First-principles data

In vacancy near the interface of amorphous Al2O3 on bixbyite In2O3(001), located in bixbyite-type In2O3 at a distance of 3.7 Å from interface 1 by HISS (remark: one site in one model; the same calculation in HSE06 missed its lab check) -> thermodynamic charge transition level ε(+1/0) above the valence-band maximum of bixbyite In2O3 1.42 eV, thermodynamic charge transition level ε(0/-2) above the valence-band maximum of bixbyite In2O3 2.30 eV, thermodynamic charge transition level ε(0/-3) above the valence-band maximum of bixbyite In2O3 2.31 eV